compound; system; functional; remark; result
β-Si3N4 (0001) slab with 6.0 surface NH2 and 6.0 surface NH per square nanometer; etch step (*N)2(*NH)SiF + FNO(g) → (*N)2SiF2 + *NH(NO) (FNO breaking the Si-N back bond (to *NH)), 1.50 nm² surface cell; r2SCAN+rVV10; not checked against measurements; "adsorption energy before reaction (negative if bound) -0.37 eV; reaction energy (from the separated reactants to the product) 0.68 eV"
amorphous InGaZnO4 with no terminating surface groups; reaction NH3 → NH2* + H* (dissociative adsorption), 1.16 nm² supercell; HSE06-D3(BJ)//r2SCAN+rVV10; "not checked against measurements; one patch of a glass that a learned potential made"; "adsorption energy before reaction (negative if bound) -1.60 eV; reaction energy (from the separated reactants to the product) -1.40 eV; reaction energy (from the separated reactants to the product, at the best site found) -1.60 eV"
Si0.5Ge0.5(100)-(2×1), with one H on each dimer atom; reaction Si-H* + Hf(NEtMe)4 → Si-Hf(NEtMe)3* + HNEtMe (ligand exchange on a hydrogen-ended surface), 1.22 nm² cell; RPBE//r2SCAN+rVV10; "not checked against measurements; one random arrangement of the alloy"; "adsorption energy before reaction (negative if bound) 0.59 eV; reaction energy (from the separated reactants to the separated products) 0.70 eV; reaction energy (from the separated reactants to the separated products, at the best site found) 0.53 eV; reaction energy (from the separated reactants to the adsorbed products, before desorption) 1.68 eV; desorption energy of the gaseous product -0.97 eV"
(101) surface of α-cristobalite SiO2 with a single-silanol density of 4.9 nm⁻²; "etch step (*O)2(*S)SiF + H2O(g) → (*O)2SiF(OH) + *SH (H2O breaking the Si-S back bond; S in place of one of the site's O neighbours), 1.63 nm² surface cell"; r2SCAN+rVV10; not checked against measurements; "adsorption energy before reaction (negative if bound) -0.63 eV; reaction energy (from the separated reactants to the product) 0.27 eV; reaction energy (from the separated reactants to the product, at the best site found) 0.06 eV"
hydrogen-passivated silicon (110) surface; "reaction GeH3SiH3(g) + H* → SiH3* + GeH4(g) (exchange with a surface group; the molecule's Si atom gives one of its own H atoms to the leaving group, and takes the surface's) at a surface Si atom, 1.25 nm² supercell"; HSE06-D3(BJ)//r2SCAN+rVV10; not checked against measurements; "adsorption energy before reaction (negative if bound) -0.35 eV; reaction energy (from the separated reactants to the separated products) -0.18 eV; reaction energy (from the separated reactants to the adsorbed products, before desorption) -0.40 eV; desorption energy of the gaseous product 0.22 eV"
chlorine-covered germanium (111) surface; reaction H(g) + Cl* → HCl(g) (abstraction by a radical) at a surface Ge atom, 1.25 nm² surface cell; HSE06-D3(BJ)//r2SCAN+rVV10; not checked against measurements; "adsorption energy before reaction (negative if bound) -0.02 eV; reaction energy (from the separated reactants to the separated products) -0.87 eV; reaction energy (from the separated reactants to the adsorbed products, before desorption) -1.05 eV; desorption energy of the gaseous product 0.18 eV"
otherwise H-covered (11-20) surface of 4H-SiC; "reaction N2(g) → N2* (addition to dangling bonds; one N atom bonds to each site) at two top atoms that surface each other across a trough (bare Si and bare C), 1.07 nm² surface cell"; r2SCAN+rVV10; "not checked against measurements; one of the step's bonds has already formed"; adsorption energy before reaction (negative if bound) -0.60 eV
hydroxylated m-HfO2(001) (7.6 bridging OH nm⁻²); reaction O-H* + SiMe3(NMe2) → O-SiMe3* + HNMe2 (first ligand exchange), 1.06 nm² surface cell; rev-vdW-DF2//r2SCAN+rVV10; not checked against measurements; "adsorption energy before reaction (negative if bound) -0.86 eV; reaction energy (from the separated reactants to the separated products) -0.94 eV; reaction energy (from the separated reactants to the adsorbed products, before desorption) -1.29 eV; desorption energy of the gaseous product 0.34 eV"
bare (101) surface of anatase TiO2; etch step COF2(g) → COF (on 1 O and 1 Ti) + F (on 1 Ti) (COF2 breaking its C-F bond), 1.16 nm² surface cell; r2SCAN+rVV10; not checked against measurements; "adsorption energy before reaction (negative if bound) -0.69 eV; reaction energy (from the separated reactants to the product) -1.75 eV"
clean Si(001)-2x1, one P in the nearest non-bonded like site of the top layer; reaction AsH3(g) → AsH2* + H* (dissociative adsorption) at the two atoms of one dimer (bare Si and bare Si), 2.36 nm² surface cell; HSE06-D3(BJ)//r2SCAN+rVV10; "not checked against measurements; the adsorbed state is at another site"; adsorption energy before reaction (negative if bound) -1.21 eV
clean Si(001)-(2×1) with one subsurface Sn atom just below the reaction site; reaction PH3(g) → PH2* + H* (dissociative adsorption) at the two atoms of one dimer (bare Si and bare Si), 2.36 nm² surface cell; rev-vdW-DF2//r2SCAN+rVV10; "not checked against measurements; the adsorbed state is at another site"; adsorption energy before reaction (negative if bound) -1.15 eV
hydroxylated wurtzite ZnO(0001), with 5.6 bridging OH per nm²; "reaction O-GaMe2* + H2O → O-GaMe(OH)* + CH4 (co-reactant's ligand exchange; following O-H* + GaMe3 → O-GaMe2* + CH4; the grafted Ga is bonded to one O and one OH of the surface), 1.08 nm² cell"; RPBE//r2SCAN+rVV10; "not checked against measurements; the polar slab has an unscreened field"; "adsorption energy before reaction (negative if bound) -0.67 eV; reaction energy (from the separated reactants to the separated products) -1.23 eV; reaction energy (from the separated reactants to the separated products, at the best site found) -1.28 eV; reaction energy (from the separated reactants to the adsorbed products, before desorption) -0.97 eV; desorption energy of the gaseous product -0.27 eV"